Ca2SnS4 [Ama2], neutral Sn-on-Ca antisite (5-fold site), 28-atom cell by DFT-PBEsol → calculated widest band gap in the vicinity of the Fermi level 1.996 eV, calculated E_LUMO − E_HOMO 1.996 eV [experiment: undoped Ca2SnS4 (orthorhombic): band gap 2.32 eV]
Co4NiPtAl6 [C2/m, no. 12] by vdW-DF2 (remark: doubtful: it includes the strain energy of another functional's geometry) → formation energy referenced to the Cmmm phases of Co2PtAl3 and Co2NiAl3 -5.565 meV/atom
MgHfSn2 [R-3m], (11-20) surface, 8.3 Å film by DFT-PBEsol → surface energy γ 0.98 J/m2
KScSeTe [R3m, no. 160], V_Se^{0}, 28-atom host supercell by DFT-HSE06 (remark: doubtful: the moment doesn't fit the electron count, so bands are partly filled on this k-mesh) → calculated widest band gap in the vicinity of the Fermi level 1.025 eV, calculated E_LUMO − E_HOMO 0.000 eV, M_tot per cell 0.750 Bohr magnetons, largest local spin magnetic moment μ_spin 0.071 Bohr magnetons
CaPtIn5 [P4/mmm, no. 123], Ge_In (11-fold site), substitution level 1/20 by DFT-PBEsol → substitution energy 0.37 eV
Sr6NiPt [P312, no. 149] by DFT (LDA) (remark: doubtful: it includes the strain energy of another functional's geometry) → formation energy -0.23 eV/atom
SrCuGe [I4_1md, no. 109], (1 1 0) slab, 12.1 Å slab by DFT (LDA) → calculated E_gap 0.00 eV
Cu8GaAl2 [P-1, no. 2] by PET-MAD-S 1.6 (machine-learned potential) → min. optical phonon freq. at Γ (imag. as negative) 102.4 cm-1
Ni2Au3CuSn6 [P-31m] by SevenNet-0 (machine-learned potential) → bulk modulus K 89 GPa
Ba2SH2 [P-3m1, no. 164] by AK13 → calculated widest band gap in the vicinity of the Fermi level 4.719 eV, calculated E_LUMO − E_HOMO 4.719 eV
HfNH [F-43m, no. 216] by sX-LDA → calculated lowest direct band-gap energy E_dir 2.771 eV
Ba2Cu3Se2O2 [I4/mmm, no. 139] by DFT-r2SCAN → formation energy -1.45 eV/atom
ZrTi2N [Cmmm], Hf substituting for Ti, 1 in 18 by DFT-PBEsol → substitution energy 0.27 eV
NiPtF6 [R-3, no. 148], V_Ni^{0}, 32-atom host supercell by BLYP → M_tot per cell 8 Bohr magnetons, largest local spin magnetic moment μ_spin 1.669 Bohr magnetons
Ba2GeSe4 [P2_1/m, no. 11], P_Se (site 2 of 3), substitution level 1/16 by DFT-r2SCAN → cell length a 7.099 Å, b-axis lattice constant 7.162 Å, length of lattice vector c 9.204 Å, avg. dopant–NN distance 2.274 Å, relative variation of the volume per atom 0.183 %
YSc3In2N6 [P2/m], As substituting for N (next to 4 In and 2 Sc), 1 in 12 by DFT-HSE06 → calculated widest band gap in the vicinity of the Fermi level 1.361 eV, calculated E_LUMO − E_HOMO 1.361 eV